{"compound": "surface-bound AlH3I on aluminum-terminated θ-CuAl2(001)", "method": "rev-vdW-DF2", "shortest bond from adsorbate Al to surface Cu [Å]": 2.50, "shortest bond from adsorbate Al to surface Al [Å]": 2.74, "shortest bond from adsorbate H to surface Al [Å]": 1.75, "shortest bond from adsorbate I to surface Al [Å]": 2.98, "longest Al-H bond length within the adsorbate [Å]": 1.78, "Al-I bond length within the adsorbate [Å]": 2.67}
{"compound": "wurtzite-structure AlN with 16.7% of its cation sites occupied by In", "system": "stress-free, one quasi-random Al40In8N48 cell", "method": "HSE06 on r²SCAN+rVV10 geometries", "remark": "this method missed its lab check", "calculated band gap (counting any defect levels) [eV]": 4.20}
{"compound": "Rh(PF3)3(ads) → Rh(PF3)2(ads) + PF3(ads) on mixed-terminated (Al/Rh) RhAl(110)", "method": "harmonic transition-state theory on optB88-vdW//rev-vdW-DF2", "remark": "the same calculation in rev-vdW-DF2 missed its lab check on barriers", "log10 of the forward rate constant in s⁻¹ (200 °C)": 6.3, "log10 of the forward rate constant in s⁻¹ (300 °C)": 7.3, "log10 of the forward rate constant in s⁻¹ (400 °C)": 8.1, "log10 of the backward rate constant in s⁻¹ (300 °C, per site at unit coverages)": 1.0}
{"compound": "Ru(0001) with a quarter monolayer of atomic oxygen adsorbed at hcp hollows in a (2×2) arrangement", "system": "C atom (in C7H9Ru; bonded to H, 2 C and Ru; one of 4 alike) of the adsorbed product of the step Ru(EtCp)2 → Ru(EtCp)* + EtCp*, coverage 0.99 per nm²", "method": "r²SCAN on r²SCAN+rVV10 geometries", "remark": "the product may have lower forms", "Bader charge of C (ground state) [e]": -0.11, "Bader charge of C (with the core hole, counting its charge) [e]": -1.21, "adsorbate's gain of Bader electrons with the core hole (which overstates the charge transfer)": 0.85, "range of the initial-state C 1s shifts over the like atoms (highest less lowest) [eV]": 0.08}